{"compound": "Co₃Pt₄Cu₅", "space_group": "P3m1, no. 156", "system": "-1.5% uniaxial deformation along [112̄0]", "method": "PBEsol", "V/N [A^3/atom]": 12.6}
{"compound": "CaAu₅Si₂", "space_group": "Immm, no. 71", "system": "-0.5% uniaxial deformation along [010]", "method": "HSE06", "V/N [A^3/atom]": 19.1}
{"compound": "Ag4ScGaB2S8", "space_group": "C2", "method": "HSE06", "V/N [A^3/atom]": 19.5}
{"compound": "Pb2SnO4", "space_group": "I4/mmm", "system": "at 12 GPa", "method": "MACE-MPA-0 (machine-learned potential)", "V/N [A^3/atom]": 14.4}
{"compound": "TaWSSe3", "space_group": "P-3m1", "system": "at 4 GPa", "method": "HSE06+D3(BJ)", "V/N [A^3/atom]": 18.2}
{"compound": "Y₂Ni₃", "space_group": "Cmce, no. 64", "method": "OFR2", "V/N [A^3/atom]": 17.0}
{"compound": "PtSnSe₃", "space_group": "P1, no. 1", "system": "ordered P1 structure", "method": "r2SCAN+rVV10", "V/N [A^3/atom]": 25.8}
{"compound": "Nb₂SSeTe₂", "space_group": "P3m1, no. 156", "system": "ε_biax = +1% in the (0001) plane", "method": "r2SCAN+rVV10", "V/N [A^3/atom]": 24.7}
{"compound": "RuCu", "space_group": "Pm3̄m, no. 221", "method": "PBEsol", "V/N [A^3/atom]": 12.4}
{"compound": "SrPtSb", "space_group": "P63/mmc", "method": "r²SCAN", "V/N [A^3/atom]": 27.1}
{"compound": "SrGe₄Se₄S", "space_group": "Immm, no. 71", "method": "r²SCAN", "V/N [A^3/atom]": 23.6}
{"compound": "Ni₇SnAl₄", "space_group": "P3̄m1, no. 164", "method": "PBEsol", "V/N [A^3/atom]": 12.2}
{"compound": "Cd₂SnPbPAs₃", "space_group": "P1, no. 1", "system": "ε_biax = +1% in the (001) plane", "method": "PET-OMat-S (machine-learned potential)", "V/N [A^3/atom]": 29.7}
{"compound": "WPt₆Zn", "space_group": "P4/mmm, no. 123", "method": "SevenNet-0 (machine-learned potential)", "V/N [A^3/atom]": 15.6}
{"compound": "Nb₃Ru₄Ti", "space_group": "I4/mmm, no. 139", "method": "HSE06", "V/N [A^3/atom]": 15.2}
{"compound": "TiMo₄Al", "space_group": "C2/m, no. 12", "system": "-0.75% uniaxial deformation along [001]", "method": "r²SCAN", "V/N [A^3/atom]": 15.6}